monoclinic hafnium(IV) oxide, oxygen vacancy defect adjacent to substitutional strontium on the hafnium site, charge +1, spin 1/2, on the O site with 3 Hf at a mean 2.08 Å, about C1 symmetry, nucleus: Hf with 7 O at 2.05 to 2.19 Å, 2.06 Å from the atom with the most spin
functional: PBEsol on HSE06 geometries
remark: this charge is never the stable one; the isotropic part lacks core polarization
isotropic ¹⁷⁷Hf hyperfine coupling a: -19.1 MHz
axial ¹⁷⁷Hf hyperfine coupling b (A∥ = a + 2b): 0.30 MHz